According to DFT-r2SCAN, orthorhombic silver aluminum oxide (+3.6% shear deformation between [001] and [010]) has an average nearest-neighbor distance of 1.904 angstrom, a shortest center-to-vertex distance in the Ag coordination polyhedron of 2.329 angstrom and a d_max from Ag to its first coordination shell of 2.504 angstrom.

At the DFT (LDA) level, Ag2LaSi2 (P4/mmm) shows an average DOS within approximately ±0.2 eV of the Fermi level of 0.401 states/eV per atom.

According to DFT-PBEsol, YSc₂Ga₂N₅ (yttrium scandium gallium nitride) (I4/mmm) (in the YSc₂In₂N₅ lattice) has an average DOS within approximately ±0.2 eV of the Fermi level of 0.057 states/eV per atom.

According to DFT-PBEsol, MgSmZn intermetallic (P6̄2m) has a heat of formation of -0.20 eV/atom.

At the SevenNet-0 (machine-learned potential) level, SrCdIn (Imm2) shows an atomic volume of 30.0 Å^3/atom.

According to DFT (LDA), OI2 (I41/amd) (remark: doubtful) has an average DOS within approximately ±0.4 eV of the Fermi level of 0.702 states/eV per atom.

At the MACE-MPA-0 (machine-learned potential) level, ZrTa₂VSi₂ (zirconium tantalum vanadium silicide) (Cm) shows a shear modulus (VRH average) of 90.43 GPa, an E_Hill of 232.9 GPa, a Poisson's ratio (Hill) of 0.288, a polycrystalline longitudinal sound velocity of 5.656 km s⁻¹, a transverse wave speed cT in a polycrystalline solid of 3.087 km s⁻¹ and a ΘD (elastic) of 403.9 K.

At the DFT-r2SCAN level, ordered Na₃AlAs₁.₅P₀.₅ (Cm) shows a calculated Eg of 1.62 eV.

According to rMS-RPBEl, ordered PtSi₁.₂₅Ge₀.₇₅ (P4̄3m) has an atomic volume of 16.7 Å^3/atom.

At the DFT-r2SCAN level, Pt4NbV3 (I4/mmm) shows a lowest optical-branch frequency at the BZ center (negative for an imaginary mode) of 70.20 cm⁻¹.

At the DFT-PBEsol level, Ag8Al (I4/mmm) (+3% biaxial strain in the (110) plane) shows an atomic volume of 16.7 Å^3/atom.

According to DFT-r2SCAN, ordered NaIn₀.₅Ga₀.₅H₂ (Amm2) ([001] axis strained uniaxially by +0.8%) has a lowest optical-branch frequency at the BZ center (negative for an imaginary mode) of -47.10 cm⁻¹.